orthorhombic LaNi₄Ga in Cmmm by r2SCAN+rVV10 → density ρ 8.53 g/cm³, formation energy with respect to competing phases -32 meV atom⁻¹, E_coh 4.89 eV atom⁻¹, Fermi-level density of states 0.37 per eV per atom
tetragonal ThPdPtGe₂ in P4/nmm by DFT-PBE → density ρ 11.66 g/cm³, formation energy with respect to competing phases -26 meV atom⁻¹, E_coh 5.49 eV atom⁻¹, Fermi-level density of states 0.42 per eV per atom
orthorhombic CsMoSe₂ in Immm by DFT-r2SCAN → density ρ 4.48 g/cm³, formation energy with respect to competing phases 211 meV atom⁻¹, E_coh 3.63 eV atom⁻¹
MnFeO3 in Ibca by r2SCAN+U → density ρ 5.00 g/cm³, formation energy with respect to competing phases 19 meV atom⁻¹ [measured: MnFeO3 (bixbyite, Ia-3): density = 5.032 g/cm³ (X-ray)]
hexagonal HgTe in P6₃/mmc by r2SCAN+D4 → density ρ 9.68 g/cm³, formation energy with respect to competing phases 154 meV atom⁻¹, Fermi-level density of states 0.41 per eV per atom [measured: HgTe (F-43m): density = 8.2 g/cm³ (300 K)]
TlInSi2Se6 in Fdd2 by r2SCAN+rVV10 → density ρ 5.09 g/cm³, formation energy with respect to competing phases 7 meV atom⁻¹, E_coh 3.66 eV atom⁻¹
AgMn2F5 in Imm2 by r2SCAN+U → density ρ 4.84 g/cm³, formation energy with respect to competing phases 43 meV atom⁻¹
RbNaTl2Te4 in I422 by r2SCAN+rVV10 → density ρ 6.24 g/cm³, formation energy with respect to competing phases 52 meV atom⁻¹, E_coh 2.64 eV atom⁻¹